First-principles data

Crystal  Space group  Case  Method  Remark  Result
tetragonal GeO2  -  silver at an interstitial site (Ag_i), ground-state configuration along the migration path  HSE06  a rival form or path lies close; not checked against measurements  lowest principal value of the elastic dipole tensor for q = +1, E_F = E_VBM (positive = expansive) 17.2 eV; P_2 (principal elastic dipole components ordered P_1 ≤ P_2 ≤ P_3, positive = expansive), q = +1, E_F = E_VBM 35.7 eV; largest principal elastic dipole component, q = +1, Fermi level referenced to and set at the VBM (positive sign for lattice dilation) 35.7 eV
Sn-on-Zn substitutional defect near the amorphous Al2O3/amorphous InGaZn4O7 heterointerface  -  z = 2.7 Å into a-InGaZn4O7 (z = 0 at interface 2), bonding neighbors: 4 O  r2SCAN  one site in one model; not converged with the cell's size; the same calculation in HSE06 missed its lab check  effective correlation energy U_eff at charge state +1 -1.41 eV
CdS  F-43m, No. 216  brittle cleavage parallel to the (110) crystallographic plane, separated between two adjacent mixed Cd–S layers, originally 2.08 Å apart  r2SCAN  -  unrelaxed separation energy at an opening displacement of 1.05 Å 0.836 J/m²; unrelaxed separation energy at an opening displacement of 1.4 Å 1.057 J/m²; unrelaxed separation energy at an opening displacement of 1.9 Å 1.250 J/m²; unrelaxed separation energy at an opening displacement of 2.6 Å 1.373 J/m²; unrelaxed separation energy at an opening displacement of 3.6 Å 1.429 J/m²; ideal work of separation (rigid, fully separated) 1.451 J/m²
H migration along a Σ3 [1-10](112) symmetric tilt boundary of bcc-W  -  -  RPBE  the same calculation in r2SCAN missed its lab check  activation energy for migration of interstitial H along [1-10] 0.49 eV; activation energy for migration of interstitial H along [11-1] 0.54 eV
(101)-oriented alpha-cristobalite SiO2 with 4.9 Q3 Si-OH surface sites per nm²  -  band of the Si-O stretch of OH bonded to Si (mixed with the motion of the slab's own bonds; the lower in wavenumber of 2 such; one mode per cell) at the reacting site before the step Hf-O-H* + SiMe3(NMe2) → Hf-O-SiMe3* + HNMe2 (earlier: HfCl4 binds at O-H and loses Cl as HCl, then H2O replaces the grafted group's Cl with OH, releasing HCl (three times)), 1.6 nm² surface cell  PBEsol  -  average interatomic distance in the bonds that stretch 1.640 Å
H2O2-mediated oxidation of the Si–Si bond of Si(OH)3-Si(SiH3)(GeH3)2 (a molecular model of SiGe) in water  -  stepwise oxidation mechanism, 3 additional explicit waters, etchant concentration 1 mol/L  B3LYP-D4/C-PCM  this method missed its lab check  ΔG at 25 °C from the lower to the upper of the two points defining the ωB97M-V barrier 86.4 kJ mol⁻¹
transition state for conversion of WCl6 and PH3 into W(PH2)Cl5 and HCl by homogeneous vapor-phase protonolysis  -  on the singlet potential energy surface  ωB97X-D3(BJ)  -  imag. freq. (abs. value) 494 cm⁻¹; Hirshfeld fragment charge (first reactant) -0.12 e
bare Mo(110)  -  band of the C-H stretch of CH3 bonded to Mo and Si (the lower in wavenumber of 2 such; 2 modes per cell) at the reacting site before the step Cl* + SiMe3* → SiMe3Cl (earlier: SiMe3Cl dissociates at its bond to Cl), 1.1 nm² cell  PBEsol  not checked against measurements  absolute IR intensity A per cell (E-field perpendicular to the surface) 0.7 km/mol
second transition state in the aqueous cleavage of the Si-N bond of Si(OSiH3)2(NH2)-NHSiH3 (a cluster model of silicon oxynitride) by OH⁻ with N(CH3)4⁺  -  3 further explicit waters, etchant at 1 mol/L, its parts already together, associative path; at this point: Si-N breaks and 2 H transfers  ωB97M-V/SMD//B3LYP-D4  -  Si–N(leaving group) Wiberg bond index 0.47; IAO partial charge of the central Si 1.77 e; intrinsic atomic orbital (IAO) charge of the departing nitrogen -1.05 e
amorphous HfO2 with 6.7 OH per 100 Å², then with 5.0 OH per 100 Å² replaced by Cl  -  recoil ejection of HfCl from the surface, single trajectory, 13.25 eV kick to the whole HfCl group along the outward normal (3 Hf-O and 2 Hf-Cl surface bonds, Hf 2.36 Å below the topmost atom), 1.19 nm² cell at 0 K, fragment taken as the kicked atoms with the ligands they carried, less any lost on the way  r2SCAN molecular dynamics  may be off, as the trajectory didn't conserve energy well; a learned potential made the glass  magnetic moment within the departing fragment's atomic spheres at 14.8 fs 0.00 μ_B; magnetic moment within the departing fragment's atomic spheres at 32.8 fs 0.00 μ_B; magnetic moment within the departing fragment's atomic spheres at 52.3 fs 0.00 μ_B; magnetic moment within the departing fragment's atomic spheres at 79.23 fs 0.00 μ_B; magnetic moment within the departing fragment's atomic spheres at 115.23 fs 0.00 μ_B; magnetic moment within the departing fragment's atomic spheres at 154.23 fs 0.00 μ_B
HfN(111) slab  Fm-3m, No. 225  N atom 2.34 Å beneath the outermost atom of a slab with a stepped cut, thickness 15.7 Å, in-plane cell 3.20 Å × 5.54 Å  r2SCAN  r2SCAN probably overstates the clean faces' magnetism  net Bader charge -1.89 e; shortest N-Hf interatomic distance 2.25 Å
wurtzite CdSe  P63mc  Ba on Cd's site, in the growth that favours it most, with chemical potentials relative to the elements of -3.41 eV for Ba and 0 eV for Cd  r2SCAN+rVV10 with HSE06 band edges  not converged with the cell's size; not checked against measurements  formation energy at the VBM for charge state 0 1.30 eV
Ag atom dissolved interstitially in amorphous Si4O5N2  -  midgap Fermi level  r2SCAN+rVV10 on r2SCAN geometries  not checked against measurements; a learned potential made the glass; charge or spin leaves the guest in some cells  preferred charge state 0.00 e
bare CoSi2(111), ending in a Si-Co-Si trilayer  -  ordered monolayer of the amine C10H6F17N (R-NH2 → RNH2*, R = 1H,1H,2H,2H-perfluorodecyl)  r2SCAN+rVV10 on rev-vdW-DF2 geometries  not checked against measurements; a small difference, which magnifies errors  incremental reaction energy per added molecule (2.34 → 2.73 nm⁻², negative if exothermic) -1.4 eV; incremental reaction energy per added molecule (2.73 → 3.28 nm⁻², negative if exothermic) -0.8 eV
adsorbate-free monoclinic WO3(001)  -  reaction HfCl4 → HfCl3* + Cl* (dissociative adsorption), 1.08 nm² supercell  transition-state theory on r2SCAN+rVV10  this method missed its lab check on barriers; the saddle may be that of another motion  log10[k(100 °C)/s⁻¹], starting from the adsorbed state 5.6; log10[k(200 °C)/s⁻¹], starting from the adsorbed state 7.0; log10[k(300 °C)/s⁻¹], starting from the adsorbed state 7.9; log10[k(400 °C)/s⁻¹], starting from the adsorbed state 8.5
amorphous indium-gallium oxide (1:1 In:Ga)  -  O atom (bonded to 2 In and 1 Ga; 3.41 Å from the defect) at an O vacancy with one H 3.3 Å away (charge -1; as H on metal; the missing O was bonded to 1 In and 2 Ga; the metals nearest to the vacant site are In at 1.5 Å, Ga at 1.7 Å, Ga at 2.7 Å, Ga at 3.5 Å and In at 3.7 Å)  r2SCAN  not checked against measurements; a learned potential made the glass; metals trap two of the electrons, and in HSE06 such forms are almost never as stable as charge +1; without the cell's charged background, about 0.2 eV higher per unit of positive charge; with the core hole its sign may differ  O 1s binding energy shift without final-state effects, relative to the O average in the defect-free film -0.42 eV; change in the atom's initial-state O 1s binding energy on introducing the defect 0.13 eV
the reaction SiH3N(CH3)2* → N(CH3)2* + SiH3* on Si-terminated C54-TiSi2(111) precovered with 5.9 I per nm²  -  1.36 nm² cell  optB88-vdW//rev-vdW-DF2  the same calculation in rev-vdW-DF2 missed its lab check on clean surfaces' barriers; the layer has a lower arrangement that the search missed; the surface itself rearranges; it binds differently on the clean surface; the clean surface's value is doubtful  coverage-induced shift of the transition-state energy from its clean-surface value, both relative to the gas phase 0.82 eV
bilayer of α-In2Se3-type In2Te3 (fourfold side down) in AbBcA AcCbA stacking  -  site letters run upward through the stack, cations lowercase and anions uppercase  HSE06-D3(BJ) on r2SCAN+rVV10 geometries  not checked against measurements; a layer's own planes slip at some shifts, so it may keep its form only by symmetry  out-of-plane potential difference (top minus bottom, in vacuum) -1998.8 mV
cubic Sc2O3  Ia-3  Ag on Sc's site, on the 8a site with 6 O neighbours at a mean 2.12 Å, with the pure elements as reservoirs  r2SCAN with HSE06 band edges  not checked against measurements  defect formation energy at mid-gap 9.48 eV; stable charge state q at midgap E_F -2 e
HfZrO4  Pc, No. 7  strontium incorporated on the hafnium sublattice (SrHf), net magnetization 2 μB (q = +2), 1 μB (q = +1)  HISS  the same atoms are lower as another defect; such values missed their lab check  vertical emission energy for radiative capture of an electron by the defect in charge state +2 3.96 eV
Al(CH2CHCH2)Cl* dissociation to AlCl* + CH2CHCH2* on Ni2Al3(10-11)-Al  -  -  RPBE//rev-vdW-DF2  this method puts whole depositions too far uphill  ΔE of reaction with adsorbates at infinite separation -0.60 eV
single W adatom at a triangular-microfacet step edge (B step) on the (0001) face of Ru  -  -  transition-state theory on PBEsol  the same calculation in r2SCAN+rVV10 missed its lab check on barriers; the adatom is metastable, as it's lower once it enters or rearranges the surface  interlayer mass-transport rate per path, hopping mechanism, downward, at 25 °C 6.3e-09 s⁻¹; interlayer mass-transport rate per path, hopping mechanism, downward, at 100 °C 8.6e-05 s⁻¹; interlayer mass-transport rate per path, hopping mechanism, downward, at 250 °C 4.5 s⁻¹; interlayer mass-transport rate per path, hopping mechanism, downward, at 400 °C 1800 s⁻¹
the reaction Ir(acac)(CO)2* → Ir(CO)2* + acac* on Ir(211) precovered with 2.2 Si per nm²  -  1.82 nm² cell, acac: acetylacetonate  RPBE//rev-vdW-DF2  the saddle has no imaginary mode on a rigid slab; it binds differently on the clean surface  coverage-induced shift of the transition-state energy from its clean-surface value, both relative to the gas phase 1.64 eV
GaAs(110) terminated by one OH per top Ga and one H per top As  -  etch step *Ga + *AsH + HCl(g) + H2O(g) → *Ga-Cl + *AsH-H + H2O(g) (HCl splitting its H-Cl bond over Ga and AsH, with H2O as the proton's relay), 1.35 nm² supercell  r2SCAN+rVV10  not checked against measurements; the surface is metastable, as it has a lower form  joint adsorption energy of both molecules prior to reaction, with negative values for bound states -1.18 eV; E_rxn, isolated reactants to isolated products -0.19 eV
InAlP2 (space group P-4m2) with 12.5% of the Al atoms replaced by Zn (1.4×10²¹ cm⁻³)  -  neutral dopants arranged periodically in an ordered alloy, fixed undoped r2SCAN cell, without spin-orbit interaction  r2SCAN  not checked against measurements  number of free holes per dopant atom 1
OH-containing amorphous SiO2 (OH/Si molar ratio 1/6, cell composition Si36O75H6)  -  reaction Si-O + H2S → Si-SH + H-O of one molecule with one Si-O bond, avg. over 3 typical bond sites  PBE0-D3(BJ) on r2SCAN+rVV10 geometries  the same calculation in r2SCAN+rVV10 missed its lab check on reaction energies; the glass is a bond-switching model; at some sites the attacked bond doesn't fully break  reaction energy relative to the gas-phase molecule and the pristine glass (negative = exothermic) 1.45 eV
Mo(110)/a-SiO2/Mo(110) (+1.8 O/nm²)  -  O atom (bonded to 2 Si at 1.65 Å with an angle of 123°; 2.9 Å from the defect's centre; 3.3 Å into the amorphous SiO2 from the electrode's outer plane) at C on O's site (1.4 Å outside the electrode's outer plane) in a stack  LAK ΔSCF on r2SCAN geometries  atoms' shifts narrowly missed their lab check; one small model of the interface; the stack has a lower, rebuilt form  O 1s chemical shift relative to the same atom in the absence of the defect -0.55 eV
hydroxylated monoclinic ZrO2(-111), with 4.5 bridging OH per nm²  -  surface O atom (bonded to H and Zr, and to Si of the adsorbate; donating an H bond to Cl; 0.9 Å above the adsorbate-free surface's top heavy atom) beside intact adsorbed Si2Cl6, coverage 0.75 per nm²  PBEsol ΔSCF on r2SCAN+rVV10 geometries  its lab check passed, but had no case like this; partly dissociated, with a bond stretched by over 18%; a bond of the surface opens  O 1s core-level binding energy (CLBE, from the surface's pre-adsorption vacuum level, aligned to one measured peak) 536.91 eV; O 1s CLS relative to the substrate component 2.08 eV
amorphous gallium-zinc oxide (1:1 Ga:Zn)  -  O atom (bonded to 1 Ga and 3 Zn; to 1 Ga and 2 Zn without the defect; 2.52 Å from the defect) at interstitial H (charge -1; as H on metal; nearest metals Zn at 1.7 Å, Zn at 1.7 Å, Ga at 2.6 Å, Ga at 3.0 Å and Zn at 3.4 Å)  HSE06 on r2SCAN geometries  such values missed their lab check; a learned potential made the glass; the structure isn't a minimum in HSE06; usually not the lowest form at this charge  nuclear quadrupole coupling constant C_Q of ¹⁷O 2.53 MHz
SrF2 (111) surface  -  reaction Sr(OiPr)2* → Sr vacancy + Sr(OiPr)2(g) at a top Sr atom (originally bonded to 7 F), 1.29 nm² supercell  r2SCAN+rVV10  not checked against measurements  etch product desorption energy 6.78 eV
NbOI2-type NbOF2 monolayer  -  PE phase, fixed FE cell  r2SCAN+rVV10  not checked against measurements  energy relative to the polar phase 9.97 meV per 8-atom cell
amorphous gallium-zinc oxide (2:1 Ga:Zn)  -  Ga atom (with a share of the trapped electrons; neighbours O at 1.84, 1.86 and 2.03 Å; nearest metal Ga at 2.37 Å; 1.58 Å from the defect) at an O vacancy (charge 0; the missing O was bonded to 3 Ga; nearest metals Ga at 1.6 Å, Ga at 1.7 Å, Zn at 3.4 Å, Zn at 3.4 Å and Ga at 3.5 Å)  r2SCAN  a learned potential made the glass; includes a lasting rearrangement of the glass  sphere-projected s population difference for the same atom (defective minus defect-free) 0.11